Computed values

Within r2SCAN+rVV10, PH3 adsorbed on fluorinated α-Al2O3(0001), with 5.1 terminal F and 5.1 bridging F per nm² (coverage 0.73 per nm², intact) is found to have a d_min(P_ads-Al_surf) of 2.53 Å and a maximum adsorption-induced P–H bond length change of -0.017 Å.